Calculated properties

Within r2SCAN, one nitrogen atom captured by a single vacancy in Au (Fm3̄m) (nearest neighbors of N: 3 Au) (remark: not checked against measurements) is found to have a binding energy of interstitial N to the vacancy (positive if they attract, without zero-point energy) of 0.11 eV and a binding energy of interstitial N to the vacancy (positive if they attract, with zero-point energy) of 0.12 eV.

Nitrogen trapped by the platinum vacancy in PtAl₂ (Fm3̄m) (nearest neighbors of N: 4 Al) was studied in PBEsol on rescaled r2SCAN geometries (remark: not checked against measurements; the lowest interstitial has a host atom off its site, which may take a high barrier to reach; in the undisturbed crystal it would dissolve less, bind to vacancies much more strongly and perhaps move faster), where its binding energy of interstitial N to the vacancy (positive if they attract, without zero-point energy) equals 1.58 eV and its binding energy of interstitial N to the vacancy (positive if they attract, with zero-point energy from r2SCAN) equals 1.59 eV.

Nitrogen trapped by the carbon vacancy in TiC (Fm3̄m) (nearest neighbors of N: 6 Ti) was studied in r2SCAN (remark: not checked against measurements; the lowest interstitial has a host atom off its site, which may take a high barrier to reach; in the undisturbed crystal it would dissolve less, bind to vacancies much more strongly and perhaps move faster), where its binding energy of interstitial N to the vacancy (positive if they attract, without zero-point energy) equals 4.20 eV and its binding energy of interstitial N to the vacancy (positive if they attract, with zero-point energy) equals 4.21 eV.